Calculations on PbMgSSe (P4/mmm) with DFT-r2SCAN yield a ρ of 5.829 g/cm^3, a ⟨d_NN⟩ of 2.852 Å, an a of 4.136 Å, a lattice constant c of 5.705 Å and a ⟨d⟩ from the Pb site to its 6 NNs of 2.900 Å.
With r²SCAN+D3(BJ), we obtain for C5Bi4 (R3c) a ρ of 8.941 g/cm^3, a ⟨d_NN⟩ of 1.908 Å, an a of 8.874 Å, a lattice constant c of 14.64 Å and an avg. 1NN shell distance (Bi site) of 2.383 Å.
With DFT-r2SCAN, we obtain for In3RhMg2 (R-3m) a ρ of 6.523 g/cm^3, a ⟨d_NN⟩ of 2.870 Å, an a of 5.822 Å, a lattice constant c of 12.90 Å and an average distance from In to its 12 nearest neighbors of 3.063 Å.
Calculations on GaAlSeS (Pm) with HSE06+D3 yield a ρ of 3.625 g/cm^3, a ⟨d_NN⟩ of 2.340 Å, an a of 6.355 Å, a lattice parameter b of 3.673 Å, a lattice constant c of 8.399 Å and an interaxial angle β in the conventional cell of 103.9 °.
Calculations on ZnCaK2STe2 (Cm) with DFT-r2SCAN yield a ρ of 3.330 g/cm^3, a ⟨d_NN⟩ of 2.737 Å, an a of 14.94 Å, a lattice parameter b of 4.501 Å, a lattice constant c of 8.250 Å and an interaxial angle β in the conventional cell of 122.1 °.
With DFT-r2SCAN, we obtain for bcc potassium metal ((001) in-plane biaxial strain of +1%) a ρ of 0.844 g/cm^3, a ⟨d_NN⟩ of 4.641 Å, a smallest first-neighbour distance of potassium of 4.641 Å, a distance from K to its farthest first-shell neighbor of 4.641 Å and a (001) out-of-plane strain of -1.342 %. In experiments on unstrained K (cubic, Im-3m), the density is 0.86 g/cm³ (293 K).
Calculations on thionyl difluoride (Pca2_1) with r²SCAN+D3(BJ) yield a ρ of 2.166 g/cm^3, a ⟨d_NN⟩ of 1.516 Å, a lattice parameter b of 7.355 Å, a lattice constant c of 6.495 Å and a ⟨d⟩ from the S site to its 3 NNs of 1.544 Å.
With DFT-r2SCAN, we obtain for Na2GeSeTe (P21/m) a ρ of 3.695 g/cm^3, a ⟨d_NN⟩ of 2.696 Å, an a of 8.216 Å, a lattice parameter b of 4.119 Å, a lattice constant c of 8.828 Å and an interaxial angle β in the conventional cell of 101.9 °.